Computed values

CuO2Pd (space group Pmna); r²SCAN+U; density: 7.23 g/cm³; decomposition energy (negative if stable): -38 meV atom⁻¹
Al3Ca2O6 (space group I-43m); HSE; net spin moment: 0.00 Bohr magnetons per atom
CsHgSmTe3 (space group Cmcm); HSE (remark: without spin-orbit coupling); minimum direct CB1–CB2 splitting near the CBM (HSE06, up to 5 eV): 0.45 eV; average effective mass of the heavier carrier (HSE06): 0.43 m_0
ScTa3C4 (space group Pm-3m); r²SCAN; width of the hyperbolic energy window: 0.00 eV; C*: 3; CIE 1976 lightness (L*): 63; a* (+ red, − green): 1; b*: -3; smallest eigenvalue of the plasma frequency tensor: 6.53 eV
AlCuGeN4Si (space group Pc); r²SCAN+rVV10; computed band-gap energy: 1.91 eV
zircon-type BNbO4; r²SCAN; formation energy: -2.80 eV/atom
LaBiTc2O10 (space group P1); r²SCANh; computed band-gap energy: 3.27 eV
Mg3Pd6Sn (100) (space group P4/mmm); GGA-PBEsol; specific surface energy: 1.43 J m⁻²
WRe (space group P4/nmm), (111) surface; r²SCAN; WF: 4.37 eV
HgTe3Zn2 (space group Imm2), wavelength: 670, thickness: 2500, diameter: 30, bias: 5, gap: HSE06, bands: semilocal, shift: 0.54; a photodiode's simulation (drift-diffusion from r²SCAN and HSE06, with an input set by hand) (remark: with an input set by hand); photodiode 3 dB bandwidth: 15.99 GHz; photodiode quantum efficiency (QE) at 670 nm: 100 %; bandwidth × quantum efficiency: 15.94 GHz; J_sat: 2237.1 A/cm²
GeLa2S (101) (space group I4_1/amd); r²SCAN; specific surface energy: 0.87 J m⁻²
1T-zirconium(IV) telluride (space group P-3m1); r²SCAN+D4 (remark: only rough, in a semimetal); ratio of the two largest principal plasma energies (smaller/larger): 1
AgAuSe3Si (space group Cc); r²SCAN+rVV10; bulk elastic modulus: 39 GPa
Sb4SnZn3 (space group I-42m), spin-orbit: if heavy; Eliashberg theory (on r²SCAN's linear response, with PBEsol's spin-orbit correction); ξ0 (clean limit, r2SCAN + any SOC correction): 1941 nm; product λ⟨ω²⟩ of EPC constant and mean square phonon frequency in r2SCAN, with any SOC correction: 79 meV²
MgNiO7P2 (space group P1); r²SCAN+U, with HSE06's ε∞; piezoelectric voltage coefficient g33 along the direction of its maximum: 104.4 mV m/N; max. k_t²: 5.1 %
iron(III) arsenate (FeAsO4) (space group Cmmm), temperature: 300; r²SCAN+U; 4-phonon to total scattering rate ratio τ_4ph⁻¹/τ_tot⁻¹ for heat-carrying modes (phonon BTE, r2SCAN+U, 300 K): 6.2 %; mean free path at which the normalized cumulative κph reaches 0.5 at 300 K in r²SCAN+U BTE calculations: 42.5 nm
CdHg2MgS4 (space group I-42m); ensemble Monte Carlo (on r²SCAN's valleys corrected by HSE06); drop in electron drift velocity from its peak to its value at twice the peak field: 28 %; peak drift velocity vp of electrons: 1.85 10⁷ cm/s; field required for 90% of maximum electron velocity: 48 kV/cm; MC-simulated electron mobility μn along the applied field: 380 cm²/Vs; electron peak-velocity field: 63 kV/cm; average energy per electron in an electric field of 100 kV/cm: 0.910 eV
LiRu2Si (space group Fm-3m); r²SCAN; volume per atom: 12.0 Å³ per atom
CdGeSe3 (space group C2221); r²SCAN+rVV10; net spin moment: 0.00 Bohr magnetons per atom
Ho3MnNi4Sb4 (space group P-43m); r²SCAN; shear modulus μ: 58 GPa; elastic modulus: 145 GPa
nickel sulphide (NiS) (space group P2_13); GGA-PBEsol; bulk elastic modulus: 90 GPa; vs measured: NiS (NiAs type, P63/mmc): bulk modulus = 156 GPa (diamond-anvil powder XRD)
CrNbO6Ti (space group P-42_1m); HSE; computed lowest direct bandgap: 3.44 eV
BiLa3O7 (space group Cmcm); r²SCAN; formation energy: -2.93 eV/atom
As2O2Se (space group P1); Meep, on r²SCAN+rVV10 with the gap of HSE06; polarization extinction ratio (PER) of the wire grid at 193 nm: 33.2 dB; pass-axis transmittance of the wire grid at 193 nm: 28 %